Simulation summary

Within r²SCAN, KSnPS4 [P21/c] is found to have a hole effective mass m$_{h}$* at 25° from the (001) normal of 0.83 mₑ, a m$_{h}$* at 7° from [10−1] of 3.6 mₑ and a m$_{h}$* along b of 5.0 mₑ.
Within r²SCAN, Mg$_{2}$Rh$_{5}$InB$_{2}$ [P4/mbm] is found to have a L* value of 76, a CIELAB a* of -3, a b* (CIELAB color) of 5 and a C*$_{ab}$ of 6.